Formula; Symmetry; Case; Theory; Result; lab value
CdS; P6₃/mmc, no. 194; -; PBEsol; lowest Γ-point phonon frequency excluding acoustic modes (imaginary reported as negative) 59.48 cm⁻¹; -
WHfSe₂Te₂; P6̄m2, no. 187; -; PBE+D3(BJ); lowest Γ-point phonon frequency excluding acoustic modes (imaginary reported as negative) 24.02 cm⁻¹; -
CaI₂; Pnnm, no. 58; -0.8% uniaxial strain along [010]; PBEsol; "lowest Γ-point phonon frequency excluding acoustic modes (imaginary reported as negative) 32.93 cm⁻¹; ε∞ (isotropic average) 3.993; orientationally averaged refractive index in the long-wavelength limit 1.998"; unstrained CaI2 (P-3m1): refractive index 1.8 (at 410 nm)
CoPtPdRu; Pmmm; -; PET-OMat-S (machine-learned potential); lowest Γ-point phonon frequency excluding acoustic modes (imaginary reported as negative) 113.0 cm⁻¹; -
B6N5P; R32; -; GFN1-xTB (tight binding); lowest Γ-point phonon frequency excluding acoustic modes (imaginary reported as negative) -235.3 cm⁻¹; -
ordered Hf₀.₅Zr₀.₅C; P4/mmm, no. 123; -3.6% uniaxial strain along [001]; PET-MAD-S 1.6 (machine-learned potential); lowest Γ-point phonon frequency excluding acoustic modes (imaginary reported as negative) 173.1 cm⁻¹; -
Lu₃Mn₃Ga₂Si; P6̄, no. 174; -; PET-OMat-S (machine-learned potential); lowest Γ-point phonon frequency excluding acoustic modes (imaginary reported as negative) 82.87 cm⁻¹; -
β-cristobalite SiO₂; I4̄2d, no. 122; at 7.5 GPa; PBE; "lowest Γ-point phonon frequency excluding acoustic modes (imaginary reported as negative) 205.4 cm⁻¹; ε∞ (isotropic average) 2.498"; SiO2 (amorphous) at ambient pressure: electronic permittivity 2.25
Cu₄NH; P4̄3m, no. 215; -; SevenNet-l3i5 (machine-learned potential); lowest Γ-point phonon frequency excluding acoustic modes (imaginary reported as negative) 20.08 cm⁻¹; -
LiAgCl₂; R3̄m, no. 166; +1.6% uniaxial strain along [1-100], other dimensions held; optB88-vdW; lowest Γ-point phonon frequency excluding acoustic modes (imaginary reported as negative) 79.92 cm⁻¹; -
ordered CuIn₀.₅Al₀.₅O₂; P3̄m1, no. 164; +2% biaxial strain in the (10-10) plane; PET-OMAD-S+D3(BJ) (machine-learned potential); lowest Γ-point phonon frequency excluding acoustic modes (imaginary reported as negative) 50.95 cm⁻¹; -
CuPt-ordered InP₀.₅As₀.₅; -; -; GFN1-xTB (tight binding); lowest Γ-point phonon frequency excluding acoustic modes (imaginary reported as negative) 28.69 cm⁻¹; -
Cd2Zn3S3Se2; R3m; -; Stillinger-Weber (force field); lowest Γ-point phonon frequency excluding acoustic modes (imaginary reported as negative) 43.50 cm⁻¹; -
Mg₂ZnS₃; Immm, no. 71; -; PBE; "lowest Γ-point phonon frequency excluding acoustic modes (imaginary reported as negative) 54.78 cm⁻¹; ε∞ (isotropic average) 6.625"; -
LiSr₂CBr; P4/mmm, no. 123; -; PET-OMAD-S (machine-learned potential); lowest Γ-point phonon frequency excluding acoustic modes (imaginary reported as negative) 18.05 cm⁻¹; -
CsCdF₃; Pm3̄m, no. 221; on the lattice of CsMgF3; LDA; "lowest Γ-point phonon frequency excluding acoustic modes (imaginary reported as negative) -74.06 cm⁻¹; ε∞ (isotropic average) 2.936; orientationally averaged refractive index in the long-wavelength limit 1.713; extraordinary minus ordinary refractive index 0.000"; -